Simulation summary

rhombohedral Ba2 C6 Mg1 N6 O6 in R-3, O<sub>N</sub>; r2SCAN with HSE06 band edges (remark: further charges may be stable); charge-state transition level (+/−) referenced to the VBM 4.21 eV; charge-state transition level (+/−) under the CBM 1.49 eV
monoclinic Ba2 Cd2 Cu2 S5 in C2/m, In<sub>Cd</sub>; DD-RSH-CAM; charge-state transition level (+/−) referenced to the VBM 1.91 eV; charge-state transition level (+/−) under the CBM 0.85 eV
tetragonal Nb2 Ni1 Ru1 Sn2 in I-42d, C<sub>Sn</sub>; DD-RSH-CAM; charge-state transition level (4+/3+) referenced to the VBM 0.04 eV; charge-state transition level (4+/3+) under the CBM 0.25 eV
Tl3BSe3 in P21/m, interstitial H; HSE06; charge-state transition level (+/−) referenced to the VBM 0.42 eV; charge-state transition level (+/−) under the CBM 0.81 eV
monoclinic F6 Sn1 Zr1 in P2/c, Al<sub>Zr</sub>; r2SCAN+rVV10 with HSE06 band edges (remark: further charges may be stable); charge-state transition level (3+/+) referenced to the VBM 0.94 eV; charge-state transition level (3+/+) under the CBM 4.08 eV
tetragonal Hf3 O8 Ti1 in I-42m, Hf<sub>Ti</sub>; r2SCAN with HSE06 band edges (remark: further charges may be stable); charge-state transition level (2+/0) referenced to the VBM 0.69 eV; charge-state transition level (2+/0) under the CBM 4.47 eV
monoclinic Ag2 Cd1 S3 Se1 Sn1 in Cm, Ni<sub>Sn</sub>; HSE06; acceptor ionization energy (0/−) 0.16 eV; charge-state transition level (0/−) under the CBM 0.96 eV; charge-state transition level (−/2−) referenced to the VBM 0.91 eV; charge-state transition level (−/2−) under the CBM 0.22 eV
orthorhombic Ca1 O5 Ti2 in Pbam, V<sub>Ti</sub>, crystallographic site 4e, x/a = 0, y/b = 0, z/c = 0.24; HSE06 (remark: further charges may be stable); charge-state transition level (4+/3+) referenced to the VBM 0.32 eV